HfCl4 adsorbed on bare NiAl(110), coverage 1.08 per nm², intact by rev-vdW-DF2 → shortest bond from adsorbate Hf to surface Ni 2.41 Å
Hf precursor TDMAH adsorbed on a bare (111)-oriented Ni substrate, adsorbed as the whole molecule, 1.20 per square nanometre by vdW-DF2 → shortest bond from adsorbate Hf to surface Ni 2.92 Å